- monoclinic HfZrCl$_8$ (space group P2, monoclinic), biaxially strained by +2% in the (100) plane: PBE+D3(BJ) a-axis lattice constant 6.172 Å, lattice constant b 7.519 Å, c-axis length 6.433 Å, volumetric mass density 3.271 g/cc, average nearest-neighbor distance 2.389 Å, minimum distance from Cl to its nearest neighbors 2.321 Å
- PbMg2I6 (space group R3m): PBE+D3(BJ) a-axis lattice constant 4.228 Å, c-axis length 62.79 Å, volumetric mass density 5.212 g/cc, average nearest-neighbor distance 3.027 Å, minimum distance from I to its nearest neighbors 2.940 Å, longest I–X distance (X = first-shell neighbor) 3.200 Å